bare α-MoO3(010), ligand transfer O* + COCl2 → O-COCl* + Cl*, which hands Cl to a top Mo atom (originally bonded to 6 O), 1.29 nm² cell by r2SCAN+rVV10 (remark: not checked against measurements; the slab may be too thin) → adsorption energy E_ads prior to reaction, with negative values for exothermic adsorption -0.36 eV, reaction energy with the separated reactants as the zero of energy 0.29 eV
clean Si0.5Ge0.5(001)-2×1, strained to the lattice of Si (−2.0%), reaction BH3(g) → BH2* + H* (dissociative adsorption; BH2 goes to the Si atom and H to the Ge atom) at the two atoms of one dimer (bare Si and bare Ge), 2.36 nm² cell by r2SCAN+rVV10 (remark: not checked against measurements; one random arrangement of the alloy) → E_ads of the unreacted molecule (negative = bound) -1.81 eV, reaction energy with the separated reactants as the zero of energy, to the product -1.80 eV
otherwise H-covered (0001) surface of 4H-SiC, reaction C3H8(g) → CH(CH3)2* + H* (dissociative adsorption) at two neighbouring top atoms (bare Si and bare Si), 0.98 nm² simulation cell by rev-vdW-DF2//r2SCAN+rVV10 (remark: not checked against measurements; its electronic state is in doubt) → E_ads of the unreacted molecule (negative = bound) -0.25 eV, reaction energy with the separated reactants as the zero of energy, to the product -2.37 eV
amorphous Si3N4 with 4.3 F and 4.3 NH per nm², etch step (*N)3SiF + HF(g) → (*N)2SiF2 + *NH (HF breaking the Si-N back bond), at the Si that starts bonded to F at 1.58, N at 1.73, N at 1.77 and N at 1.80 Å, whose 1.80 Å bond breaks, 1.16 nm² cell by RPBE//r2SCAN+rVV10 (remark: not checked against measurements; one patch of a glass that a learned potential made; one site of one small amorphous model; the surface is metastable, as it has a lower form) → adsorption energy ΔE_ads of the unreacted species (more negative = more strongly bound) -0.24 eV
sixfold-coordinated site on GaF3(01-12), ligand transfer F* + AlCl(CH3)2 → Cl* + AlF(CH3)2, which hands Cl to a top Ga atom (originally bonded to 6 F), in-plane supercell area: 2.01 nm2 by RPBE//r2SCAN+rVV10 (remark: not checked against measurements) → adsorption energy E_ads prior to reaction, with negative values for exothermic adsorption -1.25 eV, reaction energy from the separated reactants to the separated products -0.34 eV, energy of the adsorbed products relative to the separated reactants, before desorption -1.65 eV, E_des of the gaseous product 1.31 eV
hydroxylated monoclinic HfO2(001), with 7.6 bridging OH per nm², reaction O-H* + AlMe2(OiPr) → O-AlMe(OiPr)* + CH4 (first ligand exchange), computational cell spanning 1.06 nm^2 by rev-vdW-DF2//r2SCAN+rVV10 (remark: not checked against measurements) → binding energy of the reactant to the surface (negative if bound) -2.48 eV, reaction energy from separated reactants to separated products -2.43 eV, reaction energy from separated reactants to separated products at the most favorable site found -4.00 eV, energy of reaction with all products still adsorbed, relative to the isolated reactants -2.60 eV, gaseous product desorption energy 0.17 eV
H-covered silicon (001) surface with 2×1 periodicity, apart from the reaction site, containing one subsurface As atom just under the reaction site, reaction SiHCl3(g) → SiHCl2* + Cl* (dissociative adsorption) at the two atoms of one dimer (bare Si and bare Si), 2.36 nm² simulation cell by rev-vdW-DF2//r2SCAN+rVV10 (remark: not checked against measurements) → E_ads of the unreacted molecule (negative = bound) -0.39 eV, reaction energy with the separated reactants as the zero of energy, to the product -1.54 eV
H-covered Si(001)-(2×1) whose reaction site has one P atom directly underneath, reaction BH3(g) + H* → BH2* + H2(g) (exchange with a surface group; the two bonds swap partners) at a surface Si atom, 2.36 nm² simulation cell by HSE06-D3(BJ)//r2SCAN+rVV10 (remark: not checked against measurements; its electronic state is in doubt) → E_ads of the unreacted molecule (negative = bound) -0.96 eV, reaction energy from separated reactants to separated products -0.18 eV